Calculated properties

Q: What does HSE06 give for an O-vacancy defect near the SiO2–4H-SiC(1-100) interface (4.6 Å from interface 2 in a-SiO2, coordinated by 2 Si) (remark: one site in one model; not converged with the cell's size; this method missed its lab check)?
A: The +2/+1 CTL referenced to the 4H-SiC VBM is 1.74 eV, the E_CBM − ε(+2/+1) in 4H-SiC is 1.40 eV, the trap energy ET − EV for the +2/+1 transition, with respect to the a-SiO2 valence band is 4.11 eV and the EC − Et (+2/+1, a-SiO2) is 3.36 eV.